Computed values

## ZrCo2Al (Fm-3m), Hf substituting for Zr, 1 in 8
PBEsol+DMFT results
largest lasting moment of a d shell in the paramagnet: 0.386 μB
largest instantaneous moment of a d shell: 1.431 μB

## Ta<sub>3</sub>WMo<sub>8</sub> (#71), (001)-oriented surface, film thickness 14.3 Å
r2SCAN+rVV10 results
density of states within about 0.2 eV of the Fermi level: 0.648 states/eV per atom

## SrFe<sub>2</sub>O<sub>6</sub> (#162)
PBEsol+U results
net magnetic moment: 0.67 μB per atom

## MgScZr<sub>2</sub> (#99), (110)-oriented surface, film thickness 8.9 Å
HSE03 results
work function: 3.52 eV

## ZrRh<sub>2</sub>Cu (#123)
r2SCAN results
density of states within about 0.4 eV of the Fermi level: 0.784 states/eV per atom

## RuRhZnSn (#216)
r2SCAN results
formation energy: -0.33 eV per atom

## TaRuCu (#107), Mn substituting for Ru, 1/9 substitution
r2SCAN results
density of states within about 0.4 eV of the Fermi level: 0.333 states/eV per atom

## Si<sub>2</sub>Te, neutral Si-on-Te antisite in a sheet, 24-atom simulation cell
r2SCAN+SOC results
remark: doubtful
work function: 4.19 eV

## Ca<sub>2</sub>Au<sub>2</sub>Al (#15), (100)-oriented surface, film thickness 9.8 Å
r2SCAN results
mean distance to the nearest neighbour: 2.765 Å
distance between the film's outermost nuclei: 8.138 Å
shortest distance between two atoms: 2.584 Å

## Co5Cu2 (R-3m), (11-20) surface, 6.2 Å film
r2SCAN results
mean distance to the nearest neighbour: 2.370 Å
distance between the film's outermost nuclei: 4.896 Å
shortest distance between two atoms: 2.323 Å

## W<sub>3</sub>MoSSe<sub>7</sub> (#6), Bi substituting for Se (site 6 of 7), 1/14 substitution
DD-r2SCANH results
remark: doubtful
net spin moment of the cell: 0.500 μB
largest spin moment on one atom: 0.090 μB

## In<sub>4</sub>Sn (#125)
r2SCAN results
density of states within about 0.2 eV of the Fermi level: 0.462 states/eV per atom